{"compound": "VLi₂O₃", "space_group": "Cc, #9", "method": "PET-OMat-S (machine-learned potential)", "volume [Å^3/atom]": 8.8}
{"compound": "NbSi7C8", "space_group": "Cm", "method": "r²SCAN", "volume [Å^3/atom]": 10.8}